Calculated properties

We ran r²SCAN on RuSi2 (Fm-3m) and found that its V/N is 14.9 Å³ per atom.
We ran revTPSS on Ge3N8Si3 (P-6) and found that its calculated direct band gap is 3.322 eV.
We ran GGA-PBEsol on CMoNNb (Pm) and found that its ΔE_f is -0.62 eV per atom.
We ran GGA-PBE on PdO2 (Fm-3m) (remark: doubtful) and found that its ΔE_f is -0.07 eV per atom.
We ran PET-MAD-S 1.6+D3(BJ) (machine-learned potential) on Ba2HfO6Pb (P4/mmm) (biaxially strained by +1% in the (001) plane) and found that its strain energy is 2.974 meV per atom and its average in-plane normal stress (+ tensile, − compressive) is 3.086 GPa.
We ran PET-OMAD-S+D3(BJ) (machine-learned potential) on scheelite-type INaO4 ((001) biaxial strain, ε_∥ = +3%, ε_⊥ = 0) and found that its strain energy is 6.088 meV per atom and its average in-plane normal stress (+ tensile, − compressive) is 2.072 GPa.
When GdFe2 (F-43m) is calculated with DFT-LDA (remark: doubtful), the magnetization M is 3.28 μB per atom. As measured, GdFe2 (C15, Fd-3m) has a saturation moment per atom of 1.12 μB.
When Ga2NP (P-6m2) is calculated with rev-vdW-DF2, the ρ_calc is 3.778 g/cm^3, the ⟨d_NN⟩ is 2.095 Å, the lattice parameter a is 3.629 Å, the unit-cell edge length c is 7.108 Å and the avg. NN distance at the Ga site (3 neighbors) is 2.095 Å.